compound; symmetry; system; functional; remark; result
wurtzite AlN; P6_3mc; pair made of a beryllium-on-aluminum substitution and a scandium-on-aluminum substitution, charge 0, spin 1/2, about C1 symmetry, nucleus: N with 4 Al at 1.89 to 1.90 Å, 2.88 Å from the atom with the most spin; r2SCAN on HSE06 geometries; -; "e²Qq/h (¹⁴N) 0.24 MHz; ∫(ρ↑ − ρ↓) dV over the atom's Voronoi cell 0.049 electrons"
h-BN; P63/mmc; C on B's site next to a vacancy of B, at the measured lattice, charge 0, spin 1, about Cs symmetry, nucleus: N with 3 B at 1.44 to 1.46 Å, 2.39 Å from the atom with the most spin; PBEsol on HSE06 geometries; "not fully relaxed; the sign means little, as η is near 1"; e²Qq/h (¹⁴N) 0.27 MHz
wurtzite GaN; -; pair made of a calcium-on-gallium substitution and a magnesium-on-gallium substitution, charge 0, spin 1, about C1 symmetry, nucleus: N with 2 Ga at 1.93 Å, 1 Mg at 2.09 Å and 1 Ca at 2.23 Å, with the most spin; r2SCAN on HSE06 geometries; -; "e²Qq/h (¹⁴N) 4.13 MHz; ∫(ρ↑ − ρ↓) dV over the atom's Voronoi cell 0.722 electrons"
beta-Si3N4; -; rhodium-on-silicon substitution, charge 0, spin 1/2, about Cs symmetry, nucleus: N with 2 Si at 1.73 Å and 1 Rh at 2.00 Å, 2.0 Å from the atom with the most spin; r2SCAN on HSE06 geometries; -; "e²Qq/h (¹⁴N) -3.14 MHz; ∫(ρ↑ − ρ↓) dV over the atom's Voronoi cell 0.062 electrons"
diamond (C); -; pair made of a substitutional magnesium dopant and a substitutional nitrogen dopant, charge 0, spin 1/2, about Cs symmetry, nucleus: N with 3 C at 1.48 Å and 1 Mg at 1.80 Å, part of the defect, 3.04 Å from the atom with the most spin; r2SCAN on HSE06 geometries; -; "e²Qq/h (¹⁴N) -7.22 MHz; ∫(ρ↑ − ρ↓) dV over the atom's Voronoi cell 0.000 electrons"
Si2N2O; Cmc21; Al on Si's site next to N on O's site, charge 0, spin 1, about C1 symmetry, nucleus: N with 3 Si at 1.70 to 1.73 Å, 2.71 Å from the atom with the most spin; r2SCAN on HSE06 geometries; -; "e²Qq/h (¹⁴N) -1.76 MHz; ∫(ρ↑ − ρ↓) dV over the atom's Voronoi cell 0.065 electrons"
o-HfO2; Pca2_1; pair made of a nitrogen-on-oxygen substitution and a nitrogen-on-oxygen substitution, charge +1, spin 1/2, on the O site with 3 Hf at a mean 2.10 Å and the O site with 3 Hf at a mean 2.10 Å, about C1 symmetry, nucleus: N with 1 N at 1.37 Å and 4 Hf at 2.17 to 2.90 Å, part of the defect, 1.37 Å from the atom with the most spin; PBEsol on HSE06 geometries; "the electron may be partly the host's own; the sign means little, as η is near 1"; e²Qq/h (¹⁴N) -3.34 MHz